Computed values

Crystal	Space group	System	Theory	Result
B2BaF8	C2/m	start: r²SCAN	G0W0@r2SCAN	least direct gap by G0W0 from r2SCAN 13.54 eV; excess of the least direct gap over the band gap by G0W0 from r2SCAN 0.01 eV
LuNi2B2C	I4/mmm	-	r2SCAN meta-GGA	energy of formation -0.55 eV per atom